formula & system & theory & remark & result \\
\hline
InGaZnO4 (R3m) with Sb on 6.25% of the Ga sites (7.7×10²⁰ cm⁻³) & crystal with Ga and Zn in separate layers, periodic array of neutral dopants, at the undoped r2SCAN lattice, no spin-orbit coupling & TASK on r²SCAN geometries & not checked against measurements & ΔE_VBM (doped minus undoped, host cores aligned) 0.005 eV; unfolded spectral weight of the valence band maximum 98 %; Sb contribution to the valence band maximum 0.1 % \\
4H polytype of SiC (P6₃mc) with indium substituted for 2.08% of its silicon atoms (1.0×10²¹ dopants per cm³) & charge-neutral periodic doping, hexagonal site bonded to 4 carbon atoms, cell fixed to the undoped r2SCAN lattice, dopant site symmetry 3m, no spin-orbit interaction & r²SCAN & not checked against measurements; another form is close in energy, and other methods may prefer it & ΔE_VBM (doped minus undoped, host cores aligned) 0.117 eV; unfolded spectral weight of the valence band maximum 77 %; In contribution to the valence band maximum 5.6 %; conduction-band shift ΔEc relative to the undoped crystal, aligned at the host cores 0.080 eV; spectral weight retained by the conduction band edge 97 %; In share of the CB edge 1.1 % \\